Rh2Al5 in P63/mmc, Cd substituting for Al (next to 6 Al and 6 Rh), 1 in 20 | PBEsol | density of states within about 0.4 eV of the Fermi level 0.250 states/eV per atom